DFT results

Ca2Cu6P5 (I4/mmm) by r²SCAN+rVV10 => mass density 5.32 g/cc, formation energy with respect to competing phases 0 meV/atom, E_coh per atom 4.17 eV/atom, D(E_F) 0.17 per eV per atom
orthorhombic LaO3Y (Pnma) by DFT (r2SCAN) => mass density 6.00 g/cc, formation energy with respect to competing phases 16 meV/atom, E_coh per atom 7.08 eV/atom
Sc3Bi2S (Immm) by DFT (r2SCAN) => mass density 6.77 g/cc, formation energy with respect to competing phases 106 meV/atom, E_coh per atom 4.44 eV/atom, D(E_F) 0.40 per eV per atom
AsNiO4 (I41md) by DFT (r2SCAN) => mass density 5.91 g/cc, formation energy with respect to competing phases 29 meV/atom, E_coh per atom 4.33 eV/atom